Simulation summary

r²SCAN predicts that AgHg2F6 (P42/mnm) has an average QTAIM atomic volume of Ag of 15.8 Å³, an average QTAIM atomic volume of Hg of 19.0 Å³ and an average QTAIM atomic volume of F of 14.9 Å³.
r²SCAN+U predicts that Cu2NiF5 (Cmcm) has an average QTAIM atomic volume of Cu of 11.3 Å³, an average QTAIM atomic volume of Ni of 8.9 Å³ and an average QTAIM atomic volume of F of 13.9 Å³.
r²SCAN predicts that Ca2ThPuN4 (P2/m) has an average QTAIM atomic volume of Ca of 12.7 Å³, an average QTAIM atomic volume of Th of 18.6 Å³, an average QTAIM atomic volume of Pu of 17.2 Å³ and an average QTAIM atomic volume of N of 16.7 Å³.
r²SCAN gives Y16Mg3Ir4Al (R3m) an average QTAIM atomic volume of Y of 22.4 Å³, an average QTAIM atomic volume of Mg of 28.1 Å³, an average QTAIM atomic volume of Ir of 38.4 Å³ and an average QTAIM atomic volume of Al of 48.4 Å³.
r²SCAN predicts that CdPtPuO6 (P-31c) has an average QTAIM atomic volume of Cd of 14.4 Å³, an average QTAIM atomic volume of Pt of 12.4 Å³, an average QTAIM atomic volume of Pu of 14.0 Å³ and an average QTAIM atomic volume of O of 13.0 Å³.
r²SCAN+rVV10 predicts that La3GaSb (P21/m) has an average QTAIM atomic volume of La of 29.9 Å³, an average QTAIM atomic volume of Ga of 28.4 Å³ and an average QTAIM atomic volume of Sb of 41.2 Å³.
r²SCAN gives Pt5B2 (C2/c) an average QTAIM atomic volume of Pt of 15.8 Å³ and an average QTAIM atomic volume of B of 5.8 Å³.
r²SCAN predicts that Ca8RhSn2 (C2/m) has an average QTAIM atomic volume of Ca of 18.3 Å³, an average QTAIM atomic volume of Rh of 67.4 Å³ and an average QTAIM atomic volume of Sn of 62.2 Å³.
r²SCAN+rVV10 gives C14H15N3O (P21) an average QTAIM atomic volume of C of 10.0 Å³, an average QTAIM atomic volume of H of 6.0 Å³, an average QTAIM atomic volume of O of 16.3 Å³ and an average QTAIM atomic volume of N of 14.5 Å³.
r²SCAN+rVV10 gives Ag3TaSe2S2 (Cmm2) an average QTAIM atomic volume of Ag of 23.1 Å³, an average QTAIM atomic volume of Ta of 14.4 Å³, an average QTAIM atomic volume of Se of 35.4 Å³ and an average QTAIM atomic volume of S of 30.1 Å³.
r²SCAN+U predicts that MnIrO4 (I41md) has an average QTAIM atomic volume of Mn of 7.0 Å³, an average QTAIM atomic volume of Ir of 11.6 Å³ and an average QTAIM atomic volume of O of 10.6 Å³.
r²SCAN+rVV10 predicts that La8P3Se5 (R-3m) has an average QTAIM atomic volume of La of 23.0 Å³, an average QTAIM atomic volume of P of 32.1 Å³ and an average QTAIM atomic volume of Se of 33.4 Å³.